DFT results

| formula | space group | system | theory | result |
|---|---|---|---|---|
| tetragonal Ti2Cu intermetallic | I4/mmm, #139 | (100) surface plane, 5.8-Å-thick slab | DFT (r2SCAN) | density of states within about 0.2 eV of the Fermi level 1.124 states/eV per atom |
| In4GaSb5 | Imm2 | - | SevenNet-0 (machine-learned potential) | formation energy -0.1 eV/atom |